GGA-PBEsol predicts that WSc6O12 (R-3) (biaxial ε∥ = +2.4%, (0001) plane) has a half-trace of the in-plane stress tensor (compression negative) of 6.781 GPa.
r²SCAN predicts that AlCuSSe (I2_12_12_1) ((010) biaxial strain, ε∥ = +3%, ε⊥ = 0) has a half-trace of the in-plane stress tensor (compression negative) of 4.587 GPa.
r²SCAN gives Sc5Ge3 (P6_3/mcm) (biaxial ε∥ = -3%, (0001) plane) a half-trace of the in-plane stress tensor (compression negative) of -8.330 GPa.
GGA-PBEsol predicts that Fe5RhPt2 (I4/mmm) (+2% biaxial strain in the (001) plane, other dimensions held) has a half-trace of the in-plane stress tensor (compression negative) of 7.090 GPa.
GGA-PBEsol predicts that Ga2In2SeTe3 (R3m) (biaxial ε∥ = -2.4%, (0001) plane) has a half-trace of the in-plane stress tensor (compression negative) of -1.786 GPa.
GGA-PBEsol gives FeIr2Zn (P4/mmm) (+3% biaxial strain in the (001) plane) a half-trace of the in-plane stress tensor (compression negative) of 5.430 GPa.
MS0 predicts that InBi (P4/nmm) (-1.2% biaxial strain in the (100) plane) has a half-trace of the in-plane stress tensor (compression negative) of -0.760 GPa.
r²SCAN gives elpasolite YbNaCs2Cl6 (biaxial ε∥ = +2.4%, (001) plane) (remark: 4f levels left out) a half-trace of the in-plane stress tensor (compression negative) of 1.028 GPa.
r2SCAN+D3(BJ) predicts that In3Pd2Y3 (P-62m) (biaxial ε∥ = -2.4%, (0001) plane) has a half-trace of the in-plane stress tensor (compression negative) of -2.533 GPa.
r²SCAN gives NaSbS2 (C2/m) (+3% biaxial strain in the (001) plane, other dimensions held) a half-trace of the in-plane stress tensor (compression negative) of 2.244 GPa.
GGA-PBEsol predicts that HgPb3Se2Te2 (Cmmm) (+1.2% biaxial strain in the (010) plane) has a half-trace of the in-plane stress tensor (compression negative) of 1.510 GPa.
r²SCAN predicts that BaLaCuS2Se (Cmcm) (+3% biaxial strain in the (100) plane, other dimensions held) has a half-trace of the in-plane stress tensor (compression negative) of 2.513 GPa.
LDA predicts that Mn2LaBaS5 (P4/mmm) (biaxial ε∥ = +1.5%, (001) plane) has a half-trace of the in-plane stress tensor (compression negative) of 2.594 GPa.
r²SCAN predicts that CrSi (P2_13) ((110) biaxial strain, ε∥ = +3%, ε⊥ = 0) has a half-trace of the in-plane stress tensor (compression negative) of 13.76 GPa.
GGA-PBEsol gives BaSbH (P1) (-3% biaxial strain in the (010) plane) a half-trace of the in-plane stress tensor (compression negative) of -1.647 GPa.
rev-vdW-DF2 predicts that AuAsS (Pca2_1) ((001) biaxial strain, ε∥ = +3%, ε⊥ = 0) has a half-trace of the in-plane stress tensor (compression negative) of 3.026 GPa.
r²SCAN predicts that Ba6MoWO12 (R-3) (-2% biaxial strain in the (10-10) plane) has a half-trace of the in-plane stress tensor (compression negative) of -2.356 GPa.
EAM (force field) gives Pt5PdCo6 (Immm) (+1.6% biaxial strain in the (001) plane) a half-trace of the in-plane stress tensor (compression negative) of 3.071 GPa.
HSE gives CuZn7 (Fmmm) (biaxial ε∥ = -1.5%, (010) plane) a half-trace of the in-plane stress tensor (compression negative) of -1.884 GPa.
GGA-PBEsol predicts that wurtzite-stannite HgCu2GeS4 (Pmn2_1) ((010) biaxial strain, ε∥ = +2.25%, ε⊥ = 0) has a half-trace of the in-plane stress tensor (compression negative) of 3.682 GPa.
HISS gives Sb2InSn (P4/mmm) (biaxial ε∥ = -2%, (001) plane) a half-trace of the in-plane stress tensor (compression negative) of -3.846 GPa.
GGA-PBEsol gives CoLaGe (P4/nmm) (biaxial ε∥ = -1.5%, (001) plane) a half-trace of the in-plane stress tensor (compression negative) of -2.005 GPa.
r²SCAN gives NbYPb2O6 (C2/m) ((001) biaxial strain, ε∥ = +2.4%, ε⊥ = 0) a half-trace of the in-plane stress tensor (compression negative) of 7.145 GPa.
HSE12 predicts that AgCu2In5 (Cm) (-2.4% biaxial strain in the (001) plane) has a half-trace of the in-plane stress tensor (compression negative) of -1.985 GPa.
r²SCAN predicts that Sn3MgPbSe2Te3 (Amm2) (biaxial ε∥ = -1%, (001) plane) has a half-trace of the in-plane stress tensor (compression negative) of -1.323 GPa.
LDA predicts that Ga3In5Te8 (Pm) (biaxial ε∥ = +0.5%, (001) plane) has a half-trace of the in-plane stress tensor (compression negative) of 0.472 GPa.
PET-MAD-S 1.6+D3(BJ) (machine-learned potential) gives C6H14P4O4Te2 (P-1) ((001) biaxial strain, ε∥ = +2.4%, ε⊥ = 0) a half-trace of the in-plane stress tensor (compression negative) of 0.419 GPa.
r2SCAN+D3(BJ) predicts that C8H14O4 (P1) (-1% biaxial strain in the (010) plane) has a half-trace of the in-plane stress tensor (compression negative) of -0.162 GPa.
HSE gives InPt2Y2 (P4/mbm) (biaxial ε∥ = +1.5%, (001) plane) a half-trace of the in-plane stress tensor (compression negative) of 2.490 GPa.
r²SCAN predicts that Au6PtAg (I4/mmm) (biaxial ε∥ = +2.25%, (110) plane) has a half-trace of the in-plane stress tensor (compression negative) of 2.639 GPa.
GGA-PBEsol gives Ti4NbCo5 (P4/mmm) (-0.8% biaxial strain in the (100) plane) a half-trace of the in-plane stress tensor (compression negative) of -1.436 GPa.
r²SCAN predicts that Tl2Te (P-3m1) (+4.5% biaxial strain in the (0001) plane, other dimensions held) has a half-trace of the in-plane stress tensor (compression negative) of 1.803 GPa.